Computed values

According to r²SCAN, the (011) face of ZnAg₂SiO₄ [Pc] (another cut) (remark: may be polar) has a surface formation energy of 0.69 J/m2.
At the r²SCAN level, the (210) face of OsNb₈ [I4/mmm] shows a surface formation energy of 2.66 J/m2.